r²SCAN predicts that Fe2NiW (space group P4/mmm) (at p = 7.5 GPa) has a unit-cell parameter a of 3.573 Å, a unit cell dimension c of 3.605 Å, a density of 12.78 g cm⁻³, an average nearest-neighbour interatomic distance of 2.526 Å, a d_min(W–first shell) of 2.526 Å and a first-shell W bond distance (max.) of 2.538 Å. LDA gives Al2BiPTe4 (space group P2/m) a mean density of states in a window of roughly ±0.2 eV centred on E_F of 0.434 states/eV per atom.